{"formula": "gas-phase reaction GaH2(OEt) → GaH + EtOH", "xc": "r²SCAN-D4//PBE0-D3(BJ)", "remark": "not checked against measurements", "activation enthalpy at 298 K (one step) [kJ/mol]": 217.4}
{"formula": "the gas-phase reaction LaEt3 + H2O → LaEt2(OH) + C2H6", "xc": "ωB97M(2)//PBE0-D3(BJ)", "remark": "not checked against measurements; the reactants first form a complex; the barrier from the reactants' complex may be much higher", "activation enthalpy at 298 K (one step, from separated reactants) [kJ/mol]": -64.1}
{"formula": "gas-phase reaction cyclo[C(CH2CH3)(SiI3)CHCHCHCH] → cyclo[C(CHCH3)CHCHCHCH] + SiHI3", "xc": "RPBE//PBE0-D3(BJ)", "remark": "the same calculation in ωB97M-V missed its lab check on main-group barriers", "activation enthalpy at 298 K (one step) [kJ/mol]": 253.3}
{"formula": "the gas-phase reaction GeEt4 + H2O → GeEt3(OH) + C2H6", "xc": "r²SCAN-D4//PBE0-D3(BJ)", "remark": "not checked against measurements; the barrier from the reactants' complex may be much higher", "activation enthalpy at 298 K (one step, from separated reactants) [kJ/mol]": 186.9}
{"formula": "gas-phase reaction TiEt4 + NH3 → TiEt3(NH2) + C2H6", "xc": "r²SCAN-D4//PBE0-D3(BJ)", "remark": "not checked against measurements; the barrier from the reactants' complex may be much higher", "activation enthalpy at 298 K (one step, from separated reactants) [kJ/mol]": 34.4}
{"formula": "BCl₃ + NH₃ → BCl₂NH₂ + HCl (gas-phase protonolysis)", "xc": "ωB97M-V//ωB97X-D3(BJ)", "remark": "this method missed its lab check on activation energies", "activation enthalpy at 298 K (from separated reactants, singlet path) [kJ/mol]": 16.5}
{"formula": "gas-phase reaction Cu(OiPr) → CuH + Me2CO", "xc": "ωB97M(2)//PBE0-D3(BJ)", "remark": "not checked against measurements", "activation enthalpy at 298 K (one step) [kJ/mol]": 97.2}
{"formula": "the gas-phase reaction HfCpCl3 + cyclo[OSiH2OSiH2] → Hf(OSiH2OSiH2(cyclo[CHCHCHCHCH]))Cl3", "case": "second reactant: a molecular model of a siloxane ring of two Si; surface modeled: silica", "xc": "PW6B95-D3(BJ)//ωB97X-D3(BJ)", "remark": "not checked against measurements", "activation enthalpy at 298 K (from separated reactants, singlet path) [kJ/mol]": 64.2}